Computed values

tetragonal Y₃AgGa₁₂ [P4/mmm, No. 123], neutral Y vacancy defect (site 1 of 2), 32-atom supercell, referenced to the pure elements by DFT (r2SCAN) -> formation energy E_f 3.21 eV